Simulation summary

crystal, symmetry, functional, remark, result
WPt12Ga3, P4/mmm, DFT-r2SCAN, -, mean Bader basin volume (W) 12.3 Å³; mean Bader basin volume (Pt) 16.4 Å³; mean Bader basin volume (Ga) 10.5 Å³
Ba₃LaO₄, "C2/m, No. 12", DFT-r2SCAN, -, colour CIELAB (L*) 17; colour CIELAB (a*) 0.00; colour CIELAB (b*) -18; colour CIELAB (C*) 18
K2AsTe2, Pnma, r2SCAN+rVV10, -, distance to the next valence band 0.00 eV
Y₂CrIr₃, "R3̄m, No. 166", DFT-r2SCAN, "metallic, and in good metals electrons carry most of the heat", bulk over shear modulus 2.47; longitudinal sound speed 4.61 km/s; transverse sound speed 2.36 km/s; mean sound speed 2.65 km/s; Debye temperature 302 K; minimum lattice thermal conductivity 0.76 W/(m K)